{"compound": "TaSi2CGe2", "space_group": "P3m1", "method": "PET-OMat-S (machine-learned potential)", "formation enthalpy [eV atom⁻¹]": 0.3}
{"compound": "SrSnBr4", "space_group": "P4/nmm, No. 129", "method": "rev-vdW-DF2", "formation enthalpy [eV atom⁻¹]": -1.6}
{"compound": "Co2GeSi", "space_group": "P21/m, No. 11", "method": "PBE", "remark": "doubtful: it includes the strain energy of another functional's geometry", "formation enthalpy [eV atom⁻¹]": -0.3}
{"compound": "1T-LiTiS2", "method": "PBE", "remark": "doubtful: it includes the strain energy of another functional's geometry", "formation enthalpy [eV atom⁻¹]": -1.5}
{"compound": "W4S3Se5", "space_group": "P3m1", "system": "P3m1 order with 30% unlike pairs", "method": "LDA", "remark": "doubtful: it includes the strain energy of another functional's geometry", "formation enthalpy [eV atom⁻¹]": -0.8}
{"compound": "Ruddlesden-Popper Sr3Mn2O7", "method": "revPBE", "formation enthalpy [eV atom⁻¹]": -2.4}
{"compound": "Gd3Pt6NiC2", "space_group": "P63/mmc, No. 194", "method": "PBE+U", "formation enthalpy [eV atom⁻¹]": -0.3}
{"compound": "MnHfF6", "space_group": "Fm-3m, No. 225", "method": "LDA", "remark": "doubtful: it includes the strain energy of another functional's geometry", "formation enthalpy [eV atom⁻¹]": -3.4}